Simulation summary

Crystal  Space group  Case  Functional  Remark  Result
BiSb3Se2Te4  Cm  2D form, 1L  GLLB-SC  -  electron effective mass 0.12 m_e
Zr2Ti2CrN5  Immm  -  SevenNet-0 (machine-learned potential)  without LO-TO splitting  highest zone-center phonon 546 cm-1
WMo3Te8  Pmm2  -  rev-vdW-DF2  -  formation energy -0.21 eV/atom
ThPt2  Fd-3m  -  DFT-r2SCAN  -  lattice constant a 7.801 Å